Simulation summary

Ba2 Fe1 O4 (Cmce, orthorhombic), bands: r2scan, kelvin: 600; r2SCAN+DMFT on the frontier bands at 600 K, paramagnetic; paramagnetic gap from DMFT on the frontier bands: 1.4 eV; long-time local moment m$_z$ (frontier-band DMFT, PM phase): 4 μ_B; z component of the instantaneous local moment in frontier-band DMFT: 3.97 μ_B
Fe1 La2 O2 S2 (Pccm, orthorhombic), bands: pbesol, kelvin: 600; PBEsol+DMFT on the frontier bands at 600 K, paramagnetic; paramagnetic gap from DMFT on the frontier bands: 0.0 eV; long-time local moment m$_z$ (frontier-band DMFT, PM phase): 3.9 μ_B
Cu2 Li6 O6 Zn1 (C2/m, monoclinic), kelvin: 600; PBEsol+DMFT on the frontier bands at 600 K, paramagnetic; paramagnetic gap from DMFT on the frontier bands: 4.0 eV; long-time local moment m$_z$ (frontier-band DMFT, PM phase): 1 μ_B; z component of the instantaneous local moment in frontier-band DMFT: 1 μ_B
Cl3 Mo1 (P6$_3$/mcm, hexagonal), kelvin: 600; PBEsol+DMFT on the frontier bands at 600 K, paramagnetic; paramagnetic gap from DMFT on the frontier bands: 2.0 eV; long-time local moment m$_z$ (frontier-band DMFT, PM phase): 2.9 μ_B; z component of the instantaneous local moment in frontier-band DMFT: 2.95 μ_B